Calculated properties

r2SCAN ΔSCF on r2SCAN+rVV10 geometries gives an F atom (bonded to Ta of the surface; one of 2 alike) of reacted F2 (split into 2 × F (on Ta)) on bare cubic TaN(100), distorted (coverage 0.65 per nm²) (remark: its lab check passed, but had no case like this; the thin slab distorts; the surface is metastable, as it has a lower form; the slab is probably too thin, so it may be 0.4 eV off; other products may be lower) a F 1s core-level binding energy (CLBE, Fermi-level reference, aligned to one measured peak) of 684.21 eV. DFT (r2SCAN) predicts that H_i in a-Ga-Zn-O (Ga:Zn = 5:1) (charge +1, hydroxyl O bonded to Ga at 1.87 and 2.19 Å, next O at 2.2 Å from H) (remark: a learned potential made the glass; this method's wavenumbers just missed their lab check) has a ν_O-H (harmonic) of 3633 cm-1, an O-H bond length of 0.972 angstrom and a H Bader charge of 0.59 e.